According to r2SCAN+rVV10 with HSE06 band edges, the cubic lithium fluoride (100)/tetragonal lanthanum copper oxysulfide (102) interface, coincidence cell 2 has a valence offset (film less substrate) of -5.01 eV and a conduction offset (film less substrate) of 3.98 eV.
At the r2SCAN+rVV10 with HSE06 band edges level, the titanium dioxide (100) (P4₂/mnm)/hexagonal molybdenum ditelluride (0001) interface shows a valence offset (film less substrate) of -2.69 eV and a conduction offset (film less substrate) of -0.525 eV.
At the r2SCAN+rVV10 with HSE06 band edges level, the rhombohedral alumina(0001)/hexagonal molybdenum ditelluride (0001) interface shows a valence offset (film less substrate) of -1.89 eV and a conduction offset (film less substrate) of 5.10 eV.
At the r2SCAN+rVV10 with HSE06 band edges level, Fm-3m BaO(100) on I4/mcm AgAuF4(100) shows a valence offset (film less substrate) of 1.17 eV and a conduction offset (film less substrate) of 2.09 eV.